Task: estimate the PBEsol result for hexagonal CdS(112̄0) (4.1 Å film).
Answer: surface energy 0.3 J/m2

Q: What does r2SCAN give for the (110) surface of CsTlClI (P4mm) (10.3 Å film)?
A: The calculated smallest direct gap is 3.291 eV.

Q: What does MACE-MPA-0 (machine-learned potential) give for monoclinic Fe₆Mn (C2/m)?
A: The formation energy is 0.1 eV/atom.

Q: What does r2SCAN+D3(BJ) give for trigonal GaIn₅N₆(101̄0) (P31m) (15.6 Å film) (remark: doubtful: it includes the strain energy of another functional's geometry)?
A: The surface energy is 1.7 J/m2.